Computed values

- monoclinic ordered CoGe0.5Si0.5 (P2_1), (001)-oriented surface, film 9.1 angstroms in thickness: PBE γ_surf 1.83 J/m2
- monoclinic CuCo (P2/m): PBEsol a-axis lattice constant 4.387 Å, cell length b 2.446 Å, unit-cell edge length c 6.075 Å, ρ_calc 9.362 g/cm^3, average distance from each atom to its closest neighbor 2.425 Å, ∠(a, c) of the conventional cell 90.44 degrees
- trigonal GaAl6BAs8 (P3m1): PBEsol bulk elastic modulus 75 GPa
- orthorhombic Cd3S2Se (Imm2), (100)-oriented surface, film 8.4 angstroms in thickness: SCAN conduction band minimum below the vacuum level 4.26 eV
- cubic Si4Ge3C (P-43m), neutral O_i center, supercell size: 32 atoms, reference: pure elements: PW91 (remark: doubtful: it includes the strain energy of another functional's geometry) formation enthalpy -1.97 eV
- 3C-SiC (F-43m): PBE calculated energy gap 1.35 eV [experiment: band gap = 2.4 eV (beta)]
- monoclinic Sc4YN5 (C2/m): BLYP calculated ε(lowest unoccupied) − ε(highest occupied) 0.074 eV
- NbVN2 (P3m1), (11-20) surface, 9.2 Å film: PBEsol work function Φ 3.88 eV
- CaPd2P2 (I4/mmm), neutral Pd vacancy, 25-atom cell: LDA electronic density of states near the Fermi level (within about 0.4 eV) 0.374 states/eV per atom
- VSi2, (001) film, about 10 Å thick, with Nb for the outermost V: LDA electronic density of states near the Fermi level (within about 0.2 eV) 0.643 states/eV per atom
- PdPtSTe (R3m), sheet, 1 layer: rev-vdW-DF2 cleaving energy 0.71 J/m2
- trigonal Mg2YbSb2 (P-3m1), (0001)-oriented surface, film 22.2 angstroms in thickness: PBEsol average distance from each atom to its closest neighbor 2.885 Å, height difference between the highest and lowest nuclei in the film 19.78 Å, closest atom–atom distance 2.747 Å
- Ga4InAlSe6, atomically thin sheet: LAK (remark: doubtful) conduction band minimum below the vacuum level 3.55 eV
- monoclinic ordered Mg0.5Hg0.5I2 (P2_1/m), neutral V_I center (site 3 of 4), 24-atom simulation cell: PBE+D3(BJ) average nearest-neighbor outward relaxation at the defect site 1.624 Å, maximum change in position of a host atom 2.102 Å
- CdCl2 (R-3m), sheet, 1 layer: PBE (remark: doubtful: it includes the strain energy of another functional's geometry) heat of formation -1.14 eV per atom
- HgSO4 (Pmn21), sheet, 1 layer: SevenNet-0+D3(BJ) (machine-learned potential) heat of formation -1.04 eV per atom